Calculated properties

- orthorhombic SnS (space group Amm2, no. 38): r2SCAN+rVV10 ωp 1.20 eV, root mean square (RMS) electron velocity on the Fermi surface 5.84 ×10⁵ m/s, interconnect figure of merit ρλ 204 ×10⁻¹⁶ Ω m², smallest intraband plasma frequency 1.16 eV, maximum plasma frequency 1.28 eV, ρ0λ along the best axis 199 ×10⁻¹⁶ Ω m²
- tetragonal PtMnTi₂ (space group P4/mmm, no. 123): r2SCAN meta-GGA ωp 4.64 eV, root mean square (RMS) electron velocity on the Fermi surface 4.36 ×10⁵ m/s, interconnect figure of merit ρλ 10.6 ×10⁻¹⁶ Ω m², smallest intraband plasma frequency 3.55 eV, maximum plasma frequency 5.10 eV, ρ0λ along the best axis 9.31 ×10⁻¹⁶ Ω m²
- tetragonal Co₄ZrSc₅ (space group P4/mmm, no. 123): r2SCAN meta-GGA ωp 2.71 eV, root mean square (RMS) electron velocity on the Fermi surface 3.16 ×10⁵ m/s, interconnect figure of merit ρλ 24.4 ×10⁻¹⁶ Ω m², smallest intraband plasma frequency 0.79 eV, maximum plasma frequency 3.27 eV, ρ0λ along the best axis 16.9 ×10⁻¹⁶ Ω m²
- hexagonal ZnMg₁₄Sb (space group P6̄m2, no. 187): r2SCAN meta-GGA ωp 4.62 eV, root mean square (RMS) electron velocity on the Fermi surface 7.13 ×10⁵ m/s, interconnect figure of merit ρλ 17.3 ×10⁻¹⁶ Ω m², smallest intraband plasma frequency 4.26 eV, maximum plasma frequency 5.28 eV, ρ0λ along the best axis 14.2 ×10⁻¹⁶ Ω m²
- orthorhombic LaCa₂Ge₄ (space group Immm, no. 71): r2SCAN meta-GGA ωp 3.57 eV, root mean square (RMS) electron velocity on the Fermi surface 5.13 ×10⁵ m/s, interconnect figure of merit ρλ 20.9 ×10⁻¹⁶ Ω m², smallest intraband plasma frequency 2.89 eV, maximum plasma frequency 4.54 eV, ρ0λ along the best axis 14.0 ×10⁻¹⁶ Ω m²
- Co2PdGa3 (space group P4/mmm): r2SCAN meta-GGA ωp 5.84 eV, root mean square (RMS) electron velocity on the Fermi surface 6.84 ×10⁵ m/s, interconnect figure of merit ρλ 10.4 ×10⁻¹⁶ Ω m², smallest intraband plasma frequency 4.85 eV, maximum plasma frequency 6.28 eV, ρ0λ along the best axis 8.80 ×10⁻¹⁶ Ω m²
- Ca5Mg2Ni2 (space group Cmce): r2SCAN meta-GGA ωp 2.79 eV, root mean square (RMS) electron velocity on the Fermi surface 3.89 ×10⁵ m/s, interconnect figure of merit ρλ 26.3 ×10⁻¹⁶ Ω m², smallest intraband plasma frequency 2.32 eV, maximum plasma frequency 3.01 eV, ρ0λ along the best axis 23.0 ×10⁻¹⁶ Ω m²
- rhombohedral Cr₃NiS₆ (space group R3̄, no. 148): r2SCAN meta-GGA ωp 1.99 eV, root mean square (RMS) electron velocity on the Fermi surface 2.47 ×10⁵ m/s, interconnect figure of merit ρλ 33.0 ×10⁻¹⁶ Ω m², smallest intraband plasma frequency 1.99 eV, maximum plasma frequency 2.00 eV, ρ0λ along the best axis 31.7 ×10⁻¹⁶ Ω m²
- orthorhombic ZnCu₈Ge₂ (space group Immm, no. 71): r2SCAN meta-GGA ωp 6.37 eV, root mean square (RMS) electron velocity on the Fermi surface 8.30 ×10⁵ m/s, interconnect figure of merit ρλ 10.5 ×10⁻¹⁶ Ω m², smallest intraband plasma frequency 5.91 eV, maximum plasma frequency 7.15 eV, ρ0λ along the best axis 8.64 ×10⁻¹⁶ Ω m²
- tetragonal Sn₂BaGe₂ (space group I4/mmm, no. 139): r2SCAN meta-GGA ωp 4.84 eV, root mean square (RMS) electron velocity on the Fermi surface 8.58 ×10⁵ m/s, interconnect figure of merit ρλ 19.3 ×10⁻¹⁶ Ω m², smallest intraband plasma frequency 3.30 eV, maximum plasma frequency 5.46 eV, ρ0λ along the best axis 16.0 ×10⁻¹⁶ Ω m²
- Sc4Bi2O (space group I4/mmm): r2SCAN meta-GGA ωp 2.39 eV, root mean square (RMS) electron velocity on the Fermi surface 2.91 ×10⁵ m/s, interconnect figure of merit ρλ 26.7 ×10⁻¹⁶ Ω m², smallest intraband plasma frequency 1.66 eV, maximum plasma frequency 2.68 eV, ρ0λ along the best axis 21.7 ×10⁻¹⁶ Ω m²
- tetragonal Ga₂AuLa₅ (space group I4/mcm, no. 140): r2SCAN meta-GGA ωp 2.09 eV, root mean square (RMS) electron velocity on the Fermi surface 2.34 ×10⁵ m/s, interconnect figure of merit ρλ 29.0 ×10⁻¹⁶ Ω m², smallest intraband plasma frequency 1.49 eV, maximum plasma frequency 2.34 eV, ρ0λ along the best axis 23.9 ×10⁻¹⁶ Ω m²
- monoclinic BiAu₅Pd₄ (space group C2/m, no. 12): r2SCAN meta-GGA ωp 4.29 eV, root mean square (RMS) electron velocity on the Fermi surface 6.65 ×10⁵ m/s, interconnect figure of merit ρλ 18.7 ×10⁻¹⁶ Ω m², smallest intraband plasma frequency 3.98 eV, maximum plasma frequency 4.75 eV, ρ0λ along the best axis 15.2 ×10⁻¹⁶ Ω m²
- orthorhombic CoZrSi₃ (space group Cmmm, no. 65): r2SCAN meta-GGA ωp 3.57 eV, root mean square (RMS) electron velocity on the Fermi surface 4.92 ×10⁵ m/s, interconnect figure of merit ρλ 20.3 ×10⁻¹⁶ Ω m², smallest intraband plasma frequency 2.23 eV, maximum plasma frequency 4.22 eV, ρ0λ along the best axis 14.5 ×10⁻¹⁶ Ω m²
- tetragonal PtPd₄Sb₂ (space group P4/mmm, no. 123): r2SCAN meta-GGA ωp 4.82 eV, root mean square (RMS) electron velocity on the Fermi surface 5.40 ×10⁵ m/s, interconnect figure of merit ρλ 12.9 ×10⁻¹⁶ Ω m², smallest intraband plasma frequency 4.75 eV, maximum plasma frequency 4.96 eV, ρ0λ along the best axis 12.9 ×10⁻¹⁶ Ω m²
- tetragonal Ni₁₂FeSi₃ (space group P4/mmm, no. 123): r2SCAN meta-GGA ωp 2.21 eV, root mean square (RMS) electron velocity on the Fermi surface 1.92 ×10⁵ m/s, interconnect figure of merit ρλ 25.5 ×10⁻¹⁶ Ω m², smallest intraband plasma frequency 1.57 eV, maximum plasma frequency 2.47 eV, ρ0λ along the best axis 21.7 ×10⁻¹⁶ Ω m²
- Zr2RuAu (space group P4/mmm): r2SCAN meta-GGA ωp 4.88 eV, root mean square (RMS) electron velocity on the Fermi surface 4.74 ×10⁵ m/s, interconnect figure of merit ρλ 10.3 ×10⁻¹⁶ Ω m², smallest intraband plasma frequency 4.16 eV, maximum plasma frequency 5.20 eV, ρ0λ along the best axis 9.18 ×10⁻¹⁶ Ω m²
- C4H5EuN2O7S (space group P21/c): r2SCAN+rVV10 ωp 0.26 eV, root mean square (RMS) electron velocity on the Fermi surface 0.50 ×10⁵ m/s, interconnect figure of merit ρλ 531 ×10⁻¹⁶ Ω m², smallest intraband plasma frequency 0.05 eV, maximum plasma frequency 0.38 eV, ρ0λ along the best axis 277 ×10⁻¹⁶ Ω m²
- Ba4PI2Br (space group P2/m): r2SCAN+rVV10 ωp 2.73 eV, root mean square (RMS) electron velocity on the Fermi surface 5.06 ×10⁵ m/s, interconnect figure of merit ρλ 36.1 ×10⁻¹⁶ Ω m², smallest intraband plasma frequency 2.53 eV, maximum plasma frequency 2.96 eV, ρ0λ along the best axis 30.5 ×10⁻¹⁶ Ω m²
- orthorhombic Ag₂Mg₅Y (space group Immm, no. 71): r2SCAN meta-GGA ωp 5.31 eV, root mean square (RMS) electron velocity on the Fermi surface 7.16 ×10⁵ m/s, interconnect figure of merit ρλ 13.2 ×10⁻¹⁶ Ω m², smallest intraband plasma frequency 5.11 eV, maximum plasma frequency 5.66 eV, ρ0λ along the best axis 11.9 ×10⁻¹⁶ Ω m²
- rhombohedral Au₂Co₃Ta₂ (space group R3̄m, no. 166): r2SCAN meta-GGA ωp 3.03 eV, root mean square (RMS) electron velocity on the Fermi surface 3.30 ×10⁵ m/s, interconnect figure of merit ρλ 18.6 ×10⁻¹⁶ Ω m², smallest intraband plasma frequency 2.92 eV, maximum plasma frequency 3.24 eV, ρ0λ along the best axis 17.5 ×10⁻¹⁶ Ω m²
- orthorhombic IrHfGe (space group Pnma, no. 62): r2SCAN meta-GGA ωp 2.78 eV, root mean square (RMS) electron velocity on the Fermi surface 2.88 ×10⁵ m/s, interconnect figure of merit ρλ 19.6 ×10⁻¹⁶ Ω m², smallest intraband plasma frequency 2.51 eV, maximum plasma frequency 3.24 eV, ρ0λ along the best axis 15.4 ×10⁻¹⁶ Ω m²
- HfBe5 (space group P6/mmm): r2SCAN meta-GGA ωp 3.86 eV, root mean square (RMS) electron velocity on the Fermi surface 4.63 ×10⁵ m/s, interconnect figure of merit ρλ 18.1 ×10⁻¹⁶ Ω m², smallest intraband plasma frequency 3.72 eV, maximum plasma frequency 3.93 eV, ρ0λ along the best axis 16.9 ×10⁻¹⁶ Ω m²
- orthorhombic W₂Nb₃B₆ (space group Cmmm, no. 65): r2SCAN meta-GGA ωp 5.40 eV, root mean square (RMS) electron velocity on the Fermi surface 5.82 ×10⁵ m/s, interconnect figure of merit ρλ 10.6 ×10⁻¹⁶ Ω m², smallest intraband plasma frequency 4.56 eV, maximum plasma frequency 5.89 eV, ρ0λ along the best axis 8.68 ×10⁻¹⁶ Ω m²
- orthorhombic Cu₄Zr₂YGe₄ (space group Immm, no. 71): r2SCAN meta-GGA ωp 3.19 eV, root mean square (RMS) electron velocity on the Fermi surface 4.19 ×10⁵ m/s, interconnect figure of merit ρλ 22.4 ×10⁻¹⁶ Ω m², smallest intraband plasma frequency 2.57 eV, maximum plasma frequency 3.67 eV, ρ0λ along the best axis 15.2 ×10⁻¹⁶ Ω m²
- monoclinic Ag₇SeS₃ (space group Cm, no. 8): r2SCAN meta-GGA ωp 1.72 eV, root mean square (RMS) electron velocity on the Fermi surface 2.63 ×10⁵ m/s, interconnect figure of merit ρλ 46.4 ×10⁻¹⁶ Ω m², smallest intraband plasma frequency 0.89 eV, maximum plasma frequency 2.42 eV, ρ0λ along the best axis 23.4 ×10⁻¹⁶ Ω m²
- La4SnAs2S (space group P2/m): r2SCAN+rVV10 ωp 1.78 eV, root mean square (RMS) electron velocity on the Fermi surface 4.64 ×10⁵ m/s, interconnect figure of merit ρλ 74.2 ×10⁻¹⁶ Ω m², smallest intraband plasma frequency 1.42 eV, maximum plasma frequency 2.07 eV, ρ0λ along the best axis 53.9 ×10⁻¹⁶ Ω m²
- monoclinic RuNiMo (space group P2₁/m, no. 11): r2SCAN meta-GGA ωp 4.09 eV, root mean square (RMS) electron velocity on the Fermi surface 3.25 ×10⁵ m/s, interconnect figure of merit ρλ 10.7 ×10⁻¹⁶ Ω m², smallest intraband plasma frequency 3.73 eV, maximum plasma frequency 4.45 eV, ρ0λ along the best axis 9.86 ×10⁻¹⁶ Ω m²
- monoclinic PdNi₃TiZrHfAs₄ (space group Pm, no. 6): r2SCAN meta-GGA ωp 1.04 eV, root mean square (RMS) electron velocity on the Fermi surface 1.97 ×10⁵ m/s, interconnect figure of merit ρλ 98.5 ×10⁻¹⁶ Ω m², smallest intraband plasma frequency 0.80 eV, maximum plasma frequency 1.16 eV, ρ0λ along the best axis 82.3 ×10⁻¹⁶ Ω m²
- monoclinic Cr₂YLaC₃ (space group Cm, no. 8): r2SCAN meta-GGA ωp 1.75 eV, root mean square (RMS) electron velocity on the Fermi surface 1.87 ×10⁵ m/s, interconnect figure of merit ρλ 32.6 ×10⁻¹⁶ Ω m², smallest intraband plasma frequency 1.26 eV, maximum plasma frequency 2.34 eV, ρ0λ along the best axis 18.6 ×10⁻¹⁶ Ω m²
- monoclinic AgPd₂Sc₂ (space group C2/c, no. 15): r2SCAN meta-GGA ωp 3.33 eV, root mean square (RMS) electron velocity on the Fermi surface 3.73 ×10⁵ m/s, interconnect figure of merit ρλ 17.8 ×10⁻¹⁶ Ω m², smallest intraband plasma frequency 2.47 eV, maximum plasma frequency 4.11 eV, ρ0λ along the best axis 12.7 ×10⁻¹⁶ Ω m²
- cubic Ga₄Ni₈Sc₃ (space group Fm3̄m, no. 225): r2SCAN meta-GGA ωp 3.17 eV, root mean square (RMS) electron velocity on the Fermi surface 2.68 ×10⁵ m/s, interconnect figure of merit ρλ 14.5 ×10⁻¹⁶ Ω m²